Computed values

crystal & symmetry & system & functional & result \\
\hline
CuAlCOCl4 & P-1 & +0.5% uniaxial strain along [100] & PET-OMat-S+D3(BJ) (machine-learned potential) & energy relative to the unstrained cell 0.003 meV/atom; uniaxial stress, positive in tension -0.012 GPa \\
Sr$_2$CaO$_3$ & No. 164 & - & r2SCAN & volume 16.1 Å³ per atom \\